Relaxed structures from a DFT study of interstitial Ag at the S core of the 30° Shockley partial in ZnS (F-43m)

They can include metastable forms and reference structures, such as a clean host or a free molecule. Learned potentials proposed many of the starting structures, and made any amorphous part.

Carriers that the clean core traps (288 S and 288 Zn atoms, charge +2), relaxed in r2SCAN:
576
Lattice="20.4859 -18.6917 0.9476 19.2474 18.6917 -1.1336 0 0 15.2456" pbc="T T T"
Zn 12.669 9.679 -0.464
Zn 25.897 9.761 -0.528
S 12.693 12.034 -0.464
S 25.895 12.077 -0.491
S 21.549 5.831 -0.364
Zn 17.112 6.584 -0.365
Zn 23.729 6.636 -0.424
S 17.099 8.921 -0.401
S 23.711 8.957 -0.444
Zn 19.301 9.708 -0.396
S 19.317 12.044 -0.378
Zn 14.911 12.797 -0.39
Zn 21.517 12.84 -0.406
Zn 21.609 3.505 -0.278
S 21.563 15.174 -0.342
Zn 17.181 15.933 -0.301
S 17.413 -0.398 -0.05
S 24.026 -0.4 -0.071
Zn 19.593 0.385 -0.081
Zn 26.156 0.444 -0.104
Zn 12.997 0.361 -0.02
S 22.012 -3.502 0.101
Zn 17.561 -2.726 0.112
Zn 24.205 -2.737 0.117
S 15.374 -3.502 0.203
S 28.754 -3.444 0.218
Zn 15.441 -5.829 0.269
Zn 28.741 -5.828 0.304
S 13.248 -6.608 0.402
Zn 11.018 -2.715 0.383
Zn 8.847 -5.847 0.549
Zn 30.994 -2.777 0.538
S 8.841 -3.536 0.614
S 35.445 -3.548 0.626
Zn 4.517 -2.713 0.739
S 31.182 -0.399 0.807
S 37.78 -0.417 0.763
Zn 9.097 0.379 0.77
Zn 35.61 0.379 0.804
S 4.622 -0.377 0.858
Zn 2.442 0.408 0.915
S 35.75 2.708 0.984
Zn 4.827 3.524 1.071
Zn 31.47 3.609 1.113
S 9.318 2.7 1.153
S 31.445 5.906 1.184
Zn 7.112 6.613 1.212
Zn 29.258 0.633 1.315
S 29.255 2.878 1.346
Zn 11.567 3.408 1.429
S 11.559 5.772 1.4
Zn 27.018 6.693 1.355
S 13.777 8.905 1.449
S 27.011 9 1.368
Zn 24.809 12.866 1.427
S 18.235 5.817 1.548
S 24.85 5.861 1.478
Zn 13.77 6.553 1.49
Zn 20.428 6.607 1.539
S 20.411 8.937 1.509
Zn 15.986 9.683 1.502
Zn 22.603 9.736 1.467
S 16.011 12.027 1.515
S 22.614 12.065 1.492
Zn 18.219 12.815 1.531
S 16.106 2.704 1.607
S 22.73 2.718 1.636
Zn 18.299 3.485 1.635
Zn 24.882 3.545 1.555
S 18.272 15.154 1.596
Zn 20.481 15.958 1.574
S 20.723 -0.401 1.832
S 27.329 -0.382 1.828
Zn 16.281 0.379 1.845
Zn 22.891 0.395 1.814
S 14.1 -0.399 1.924
S 23.091 -15.948 2.014
S 18.682 -3.507 2.018
S 25.363 -3.486 2.038
Zn 20.871 -2.732 1.991
Zn 18.709 -15.178 2.059
S 18.767 -12.848 2.13
S 25.376 -12.828 2.1
Zn 20.971 -12.056 2.098
S 20.992 -9.721 2.122
Zn 23.195 -8.943 2.121
S 23.192 -6.601 2.091
Zn 18.749 -5.838 2.099
Zn 25.395 -5.839 2.124
Zn 14.249 -2.721 2.107
Zn 27.571 -2.75 2.086
Zn 14.408 -12.027 2.218
S 27.622 -9.727 2.174
Zn 16.587 -8.937 2.176
S 16.554 -6.612 2.166
S 29.852 -6.611 2.226
S 14.385 -9.711 2.265
Zn 29.839 -8.979 2.273
Zn 12.133 -5.808 2.312
S 12.069 -3.487 2.32
Zn 9.967 -8.926 2.394
S 9.947 -6.613 2.444
Zn 32.078 -5.884 2.385
S 32.115 -3.523 2.446
Zn 34.355 -2.774 2.534
Zn 7.805 -2.712 2.547
S 5.599 -3.498 2.631
S 7.944 -0.379 2.66
S 34.486 -0.426 2.697
Zn 32.357 0.428 2.735
Zn 38.896 0.388 2.672
S 1.345 -0.395 2.813
Zn 5.765 0.413 2.752
Zn 34.698 3.522 2.897
S 5.936 2.747 2.974
S 32.483 2.738 3
Zn 8.172 3.5 3.032
S 8.215 5.843 3.128
Zn 30.348 6.686 3.104
S 28.141 5.932 3.248
S 10.457 8.922 3.247
Zn 28.117 3.644 3.264
Zn 10.445 6.561 3.29
Zn 12.671 9.681 3.348
Zn 25.896 9.762 3.284
S 12.694 12.035 3.348
S 25.895 12.079 3.325
S 12.735 2.66 3.385
S 14.9 5.793 3.408
S 21.548 5.832 3.447
Zn 17.104 6.577 3.446
Zn 23.728 6.637 3.387
S 17.097 8.916 3.411
S 23.71 8.958 3.368
Zn 19.298 9.706 3.415
S 19.317 12.043 3.433
Zn 14.913 12.797 3.42
Zn 21.517 12.841 3.405
S 26.006 2.749 3.465
Zn 14.941 3.451 3.487
Zn 21.608 3.505 3.533
S 21.567 15.175 3.47
Zn 17.182 15.933 3.506
S 19.431 2.71 3.553
S 17.429 -0.405 3.747
S 24.026 -0.401 3.731
Zn 19.604 0.384 3.722
Zn 26.155 0.443 3.703
Zn 12.941 0.345 3.814
Zn 22 -15.17 3.926
S 22.011 -3.503 3.902
Zn 17.558 -2.733 3.916
Zn 24.204 -2.739 3.924
S 19.789 -15.969 3.955
S 22.066 -12.834 3.998
Zn 17.684 -12.058 4.04
Zn 24.277 -12.053 4.007
S 24.306 -9.71 4.028
Zn 19.887 -8.947 4.027
S 19.868 -6.614 4.001
S 26.528 -6.589 4.04
Zn 22.065 -5.841 3.989
S 15.373 -3.513 4.006
S 28.754 -3.444 4.029
S 15.479 -12.848 4.105
S 17.687 -9.731 4.069
Zn 26.517 -8.946 4.073
Zn 15.441 -5.837 4.074
Zn 28.74 -5.828 4.115
Zn 13.279 -8.928 4.176
S 13.245 -6.609 4.2
S 11.077 -9.698 4.286
Zn 30.993 -2.777 4.349
Zn 11.018 -2.711 4.288
Zn 8.847 -5.847 4.366
S 8.843 -3.533 4.445
S 35.446 -3.548 4.436
Zn 4.522 -2.71 4.55
S 31.181 -0.4 4.618
S 37.78 -0.416 4.564
Zn 9.029 0.413 4.596
Zn 35.611 0.381 4.611
S 4.651 -0.373 4.658
Zn 2.461 0.406 4.718
S 11.074 -0.5 4.771
S 35.749 2.71 4.792
Zn 4.827 3.522 4.881
Zn 31.468 3.603 4.923
S 9.273 2.729 4.959
S 31.444 5.899 4.992
Zn 7.107 6.621 5.03
Zn 29.256 0.629 5.125
S 29.253 2.874 5.156
Zn 11.532 3.38 5.227
S 11.553 5.752 5.217
Zn 27.018 6.689 5.165
S 27.01 8.996 5.179
Zn 24.803 12.864 5.24
S 24.85 5.86 5.289
Zn 13.762 6.543 5.3
Zn 20.425 6.605 5.35
S 13.773 8.896 5.261
S 20.407 8.936 5.32
Zn 15.982 9.678 5.313
Zn 22.6 9.734 5.279
S 16.008 12.023 5.326
S 22.609 12.063 5.305
Zn 18.216 12.812 5.341
S 16.105 2.692 5.416
S 22.734 2.718 5.445
Zn 18.297 3.484 5.444
Zn 24.885 3.545 5.365
S 18.232 5.815 5.359
S 18.265 15.151 5.405
Zn 20.473 15.957 5.381
S 20.741 -0.403 5.633
S 27.325 -0.383 5.637
Zn 22.904 0.396 5.621
Zn 16.352 0.369 5.662
S 23.093 -15.95 5.827
S 18.697 -3.514 5.816
S 25.36 -3.486 5.848
Zn 20.882 -2.733 5.795
S 14.202 -0.432 5.757
Zn 18.71 -15.178 5.866
S 18.765 -12.847 5.938
S 25.375 -12.83 5.913
Zn 20.971 -12.056 5.906
S 20.99 -9.72 5.931
Zn 23.194 -8.943 5.93
S 23.189 -6.601 5.901
Zn 18.755 -5.844 5.904
Zn 25.393 -5.84 5.934
Zn 27.569 -2.751 5.896
Zn 14.292 -2.746 5.936
Zn 14.41 -12.045 6.02
S 27.62 -9.721 5.99
Zn 16.591 -8.952 5.98
S 16.564 -6.628 5.963
S 29.852 -6.608 6.039
S 14.392 -9.733 6.057
Zn 29.837 -8.975 6.086
Zn 12.158 -5.871 6.141
Zn 9.967 -8.939 6.206
Zn 32.077 -5.883 6.196
S 12.122 -3.559 6.19
S 9.953 -6.626 6.258
S 32.115 -3.522 6.258
Zn 34.355 -2.773 6.343
Zn 7.791 -2.712 6.363
S 5.59 -3.499 6.451
S 7.904 -0.377 6.526
S 34.487 -0.425 6.505
Zn 32.357 0.426 6.546
Zn 38.888 0.39 6.474
S 1.335 -0.395 6.606
Zn 5.724 0.415 6.591
Zn 34.698 3.52 6.707
S 5.921 2.747 6.797
S 32.482 2.736 6.811
Zn 8.153 3.504 6.852
S 8.208 5.843 6.949
Zn 30.346 6.67 6.915
Zn 28.117 3.638 7.075
S 28.138 5.926 7.06
Zn 10.44 6.559 7.098
S 10.454 8.919 7.058
Zn 25.894 9.754 7.094
S 25.889 12.072 7.136
S 12.712 2.604 7.209
S 14.89 5.772 7.219
Zn 23.729 6.635 7.197
S 17.09 8.907 7.222
S 23.708 8.956 7.179
Zn 12.668 9.679 7.158
Zn 19.292 9.7 7.226
S 12.692 12.033 7.159
S 19.308 12.036 7.245
Zn 14.91 12.796 7.231
Zn 21.507 12.836 7.216
S 26.006 2.747 7.276
Zn 14.935 3.431 7.292
Zn 21.617 3.509 7.342
S 21.549 5.833 7.257
Zn 17.096 6.566 7.257
S 21.546 15.17 7.281
Zn 17.178 15.933 7.316
S 19.442 2.712 7.36
S 24.027 -0.401 7.546
Zn 19.656 0.39 7.535
Zn 26.156 0.441 7.516
S 17.497 -0.416 7.557
Zn 21.995 -15.168 7.734
S 22.012 -3.502 7.714
Zn 17.605 -2.743 7.726
Zn 24.205 -2.738 7.735
Zn 13.13 0.351 7.66
S 19.784 -15.967 7.766
S 22.062 -12.832 7.808
Zn 24.273 -12.051 7.817
S 24.303 -9.708 7.84
Zn 19.885 -8.948 7.838
S 19.867 -6.614 7.814
Zn 22.064 -5.84 7.8
S 15.435 -3.554 7.808
S 28.752 -3.443 7.84
S 15.477 -12.85 7.918
Zn 17.682 -12.06 7.851
S 17.684 -9.732 7.883
Zn 26.514 -8.943 7.889
S 26.525 -6.587 7.852
Zn 15.469 -5.877 7.883
Zn 28.739 -5.827 7.927
Zn 13.296 -8.996 7.98
S 13.288 -6.689 7.998
S 11.078 -9.715 8.096
Zn 11.042 -2.91 8.14
Zn 8.843 -5.874 8.175
S 35.443 -3.549 8.246
Zn 30.993 -2.777 8.161
S 8.83 -3.549 8.262
Zn 4.494 -2.714 8.361
S 31.183 -0.4 8.43
S 37.778 -0.416 8.372
Zn 35.608 0.381 8.422
S 4.584 -0.377 8.467
Zn 2.409 0.412 8.525
Zn 8.855 0.421 8.484
S 35.746 2.71 8.605
Zn 4.811 3.531 8.698
Zn 31.469 3.599 8.735
S 9.278 2.704 8.775
S 31.444 5.895 8.806
S 10.975 -0.579 8.866
Zn 29.256 0.627 8.939
Zn 7.103 6.618 8.851
S 29.253 2.872 8.969
S 11.55 5.746 9.024
Zn 27.017 6.683 8.977
S 27.006 8.989 8.99
Zn 11.552 3.385 9.061
S 24.848 5.858 9.1
Zn 13.762 6.542 9.11
S 13.771 8.893 9.071
S 20.405 8.934 9.131
Zn 15.98 9.676 9.124
Zn 22.598 9.728 9.09
S 16.004 12.021 9.137
S 22.6 12.056 9.116
Zn 24.793 12.848 9.052
S 16.119 2.695 9.22
Zn 18.313 3.489 9.25
Zn 24.887 3.543 9.178
S 18.234 5.817 9.169
Zn 20.428 6.605 9.161
Zn 18.211 12.81 9.154
S 18.257 15.15 9.217
Zn 20.463 15.957 9.196
S 22.735 2.719 9.258
Zn 16.432 0.385 9.448
Zn 22.911 0.397 9.441
S 14.292 -0.468 9.51
S 20.748 -0.4 9.463
S 27.325 -0.383 9.451
S 23.079 -15.947 9.641
S 18.708 -3.514 9.644
Zn 20.892 -2.732 9.615
Zn 18.706 -15.176 9.677
S 25.368 -12.824 9.726
Zn 20.967 -12.054 9.717
S 20.986 -9.718 9.744
Zn 23.191 -8.941 9.742
S 23.187 -6.599 9.714
Zn 18.761 -5.846 9.723
Zn 25.391 -5.838 9.747
S 25.359 -3.485 9.661
Zn 14.361 -2.799 9.72
Zn 27.568 -2.751 9.709
S 18.762 -12.845 9.752
Zn 14.413 -12.055 9.84
S 27.619 -9.724 9.804
Zn 16.593 -8.957 9.799
S 16.571 -6.633 9.792
S 29.851 -6.61 9.85
S 14.395 -9.744 9.886
Zn 29.836 -8.977 9.897
Zn 12.187 -6.006 9.926
S 12.227 -3.704 9.931
Zn 9.964 -8.957 10.017
Zn 32.076 -5.885 10.008
S 9.954 -6.643 10.066
S 32.114 -3.523 10.069
Zn 34.355 -2.774 10.155
Zn 7.744 -2.744 10.181
S 5.556 -3.518 10.258
S 7.744 -0.405 10.333
S 34.489 -0.426 10.318
Zn 38.873 0.391 10.289
S 1.316 -0.395 10.425
Zn 5.601 0.438 10.406
Zn 32.358 0.426 10.359
Zn 34.697 3.52 10.523
S 32.483 2.736 10.626
S 5.912 2.754 10.61
Zn 8.162 3.486 10.68
Zn 30.347 6.671 10.728
S 8.21 5.825 10.762
Zn 28.117 3.639 10.888
S 28.139 5.926 10.872
Zn 10.441 6.552 10.913
S 10.454 8.913 10.868
Zn 25.899 9.76 10.907
S 25.899 12.079 10.943
S 11.054 -0.588 11.001
S 12.771 2.65 11.005
S 14.904 5.797 11.028
Zn 23.731 6.637 11.009
S 17.094 8.916 11.034
S 23.712 8.959 10.99
Zn 12.667 9.677 10.969
Zn 19.296 9.704 11.039
S 12.691 12.031 10.97
Zn 14.909 12.795 11.043
Zn 21.506 12.835 11.03
S 26.006 2.747 11.09
Zn 14.977 3.465 11.105
S 21.55 5.834 11.069
Zn 17.109 6.58 11.069
S 19.308 12.039 11.056
S 21.539 15.168 11.093
Zn 17.177 15.933 11.131
S 19.44 2.713 11.173
Zn 21.617 3.509 11.155
Zn 26.157 0.442 11.331
S 17.473 -0.407 11.389
S 24.028 -0.4 11.366
Zn 13.188 0.372 11.359
Zn 19.64 0.391 11.358
Zn 21.985 -15.164 11.549
S 22.013 -3.501 11.535
Zn 17.606 -2.735 11.547
S 19.777 -15.967 11.578
S 22.058 -12.829 11.62
Zn 24.268 -12.048 11.632
S 19.868 -6.612 11.634
Zn 22.065 -5.84 11.616
S 15.432 -3.538 11.644
Zn 24.207 -2.737 11.551
S 15.478 -12.85 11.74
Zn 17.682 -12.059 11.668
S 17.684 -9.73 11.704
S 24.301 -9.706 11.651
Zn 19.885 -8.946 11.654
Zn 26.513 -8.943 11.701
S 26.525 -6.587 11.664
Zn 15.466 -5.865 11.704
Zn 28.739 -5.827 11.738
S 28.753 -3.443 11.652
Zn 13.297 -8.992 11.811
S 13.288 -6.682 11.84
Zn 11.072 -2.901 11.764
S 11.079 -9.714 11.91
Zn 8.853 -5.855 11.985
S 8.857 -3.525 12.047
Zn 30.993 -2.777 11.973
S 35.442 -3.55 12.059
Zn 4.486 -2.718 12.18
S 31.183 -0.4 12.243
S 37.778 -0.416 12.192
Zn 8.901 0.397 12.187
Zn 35.608 0.38 12.237
S 4.55 -0.383 12.297
Zn 2.385 0.415 12.35
S 35.746 2.709 12.42
Zn 4.808 3.533 12.517
Zn 31.47 3.604 12.549
S 9.334 2.658 12.569
S 31.445 5.9 12.621
Zn 7.105 6.614 12.663
Zn 29.259 0.63 12.752
S 29.254 2.876 12.782
S 11.557 5.747 12.831
Zn 27.018 6.689 12.789
S 27.011 8.997 12.801
Zn 11.599 3.38 12.879
S 24.85 5.86 12.912
Zn 13.766 6.548 12.924
S 13.773 8.899 12.882
S 20.409 8.936 12.942
Zn 15.982 9.68 12.937
Zn 22.602 9.733 12.902
S 16.006 12.024 12.949
S 22.608 12.061 12.925
Zn 24.802 12.858 12.861
S 16.116 2.703 13.036
Zn 24.884 3.545 12.99
S 18.237 5.819 12.981
Zn 20.43 6.606 12.973
Zn 18.214 12.812 12.967
S 18.261 15.151 13.031
Zn 20.468 15.956 13.013
S 22.732 2.719 13.071
Zn 18.309 3.488 13.065
S 14.152 -0.414 13.312
S 20.734 -0.4 13.282
S 27.328 -0.382 13.265
Zn 16.326 0.379 13.261
Zn 22.9 0.397 13.255
Zn 20.884 -2.731 13.432
S 23.075 -15.945 13.451
Zn 18.705 -15.176 13.493
S 25.368 -12.822 13.537
Zn 20.968 -12.054 13.533
S 23.189 -6.599 13.527
Zn 18.756 -5.839 13.54
S 18.697 -3.507 13.468
S 25.361 -3.485 13.475
Zn 14.29 -2.744 13.52
Zn 27.57 -2.75 13.521
S 18.763 -12.846 13.566
S 20.989 -9.718 13.557
S 27.62 -9.727 13.613
Zn 16.59 -8.945 13.617
Zn 23.192 -8.941 13.556
S 16.563 -6.619 13.616
Zn 25.393 -5.838 13.559
Zn 14.411 -12.043 13.659
S 14.393 -9.73 13.716
Zn 29.836 -8.978 13.707
S 29.851 -6.611 13.66
Zn 12.163 -5.876 13.727
S 12.131 -3.564 13.697
Zn 9.968 -8.936 13.826
Zn 32.077 -5.885 13.819
S 9.956 -6.622 13.874
S 32.114 -3.523 13.881
Zn 34.355 -2.774 13.968
Zn 7.779 -2.708 13.985
S 5.582 -3.508 14.058
S 7.827 -0.385 14.085
S 34.488 -0.426 14.132
Zn 38.879 0.389 14.11
Zn 5.678 0.42 14.186
Zn 32.358 0.428 14.171
S 1.322 -0.396 14.257
Zn 34.698 3.523 14.336
S 5.931 2.747 14.407
S 32.483 2.738 14.438
Zn 8.187 3.457 14.478
Zn 30.348 6.687 14.539
S 8.219 5.811 14.561
Zn 28.117 3.645 14.699
S 28.141 5.933 14.684
Zn 10.444 6.554 14.719
S 10.455 8.916 14.677
S 12.769 2.676 14.828
S 14.908 5.806 14.841
S 26.006 2.75 14.901
Zn 14.967 3.469 14.922
S 19.431 2.711 14.987
S 10.94 -0.528 15.051
S 19.781 -15.968 15.391
Zn 21.989 -15.166 15.365
S 22.062 -12.831 15.433
Zn 24.271 -12.049 15.445
S 19.868 -6.612 15.445
Zn 22.065 -5.84 15.428
Zn 17.683 -12.056 15.48
S 17.687 -9.728 15.515
S 24.304 -9.707 15.463
Zn 19.887 -8.946 15.466
Zn 26.516 -8.943 15.51
S 26.528 -6.587 15.474
S 15.479 -12.847 15.553
Zn 13.281 -8.928 15.621
S 11.078 -9.697 15.722
